Simulation summary

Task: estimate the PBEsol result for Be segregated to the coincidence interface between Mo(001) and TiN(001) (1 solute per 0.79 nm², 8:9 surface unit cell match, twist angle 45°, TiN strain -0.7% and -0.7%) (remark: not checked against measurements; an idealized interface, with no sites tried inside the TiN).
Answer: E_seg at the most favorable segregation site, relative to a substitutional site in bulk Mo (negative if bound) -1.96 eV

Task: estimate the r2SCAN result for Pd at the Σ5 (001) twist boundary in body-centred cubic Mo (0.99 nm² per solute atom) (remark: this method missed its lab check).
Answer: E_seg at the most favorable segregation site, relative to a substitutional site in bulk Mo (negative if bound) -1.28 eV